Crystal & Symmetry & Case & Method & Remark & Magnetic moment [μB per atom] \\
\hline
Cs4RuO4 & I4/m & (001) surface, 5.9 Å film & r²SCAN+D3(BJ)-ATM & not the ground state & 0.22 \\
WCo4Al & P-3m1 & (10-10) surface, 8.0 Å film & r2SCAN meta-GGA & - & 1.13 \\
Mn2Ge & No. 194 & - & DFT-LDA & - & 1.14 \\
RuAl8 & - & (100)-oriented slab, slab thickness ca. 13 Å, Miller indices {110} in the underlying cubic lattice, Ti substitution at the outermost Al positions & r2SCAN meta-GGA & - & 0.27 \\
CrSeI & P21/m & sheet, 2 layers & HSE12s & - & 1.00 \\
CoPtCu(1 0 0) surface & No. 107 & 4.0 Å thick film & PBEsol+SOC & - & 0.71 \\
Fe2RhAu & - & (100)-oriented slab, t_film ≈ 8 Å, surface ∥ parent {110}_tet & GGA-PBEsol & - & 1.70 \\
ZrTiCu & - & (110)-oriented slab, about 9 Å thick, with gold in place of the outermost copper & GGA-PBEsol & - & 0.26 \\
Mo4Rh8Co3Ni & No. 8 & - & GGA-PBEsol & - & 0.13 \\
CrSi(0 0 1) surface & No. 129 & 10.3 Å thick film & GGA-PBEsol & - & 0.53 \\
CoPt2Ni4 & - & (100)-oriented slab, thickness: approx. 8 Å, indexing: ordered cell, substitution: Fe for outermost Pt & HSE06 hybrid DFT & - & 1.35 \\
TaCo8 & I4/mmm & (110) surface, 10.6 Å film & r2SCAN meta-GGA & - & 1.41 \\
L21 DyAu2In(1 1 0) surface & - & 4.9 Å thick film & r2SCAN meta-GGA & - & 1.17 \\
MnFe2Ni & R-3m & (11-20) surface, 6.1 Å film & HISS & - & 2.38 \\
IrCoPtAl & P4mm & (110) surface, 5.9 Å film & r2SCAN meta-GGA & - & 0.67 \\
HfMn5O6 & No. 174 & - & r²SCAN+rVV10 & not the ground state & 1.92 \\